Calculated properties

| Formula | Space group | Theory | Net moment with spins free to turn [μB per formula unit] |
|---|---|---|---|
| pyrolusite (MnO2) | - | r2SCAN+U, by a search for non-collinear orders | 0.00 |
| CuFeF6 | R32 | r2SCAN+U, by a search for non-collinear orders | 0.00 |
| MnO | Pm-3n, #223 | r2SCAN+U, by a search for non-collinear orders | 0.00 |
| Al2Ge2MgMn3 | P-4m2, #115 | r2SCAN, by a search for non-collinear orders | 5.91 |
| CuFeO5Rh2 | P-6m2, #187 | r2SCAN+U, by a search for non-collinear orders | 0.00 |
| MnIn2AlO6 | P-6m2 | r2SCAN, by a search for non-collinear orders | 0.00 |
| CoCu5O13Sc6 | Amm2, #38 | r2SCAN+U, by a search for non-collinear orders | 0.00 |
| FeMn | P4/mmm, #123 | LDA, by a search for non-collinear orders | 1.33 |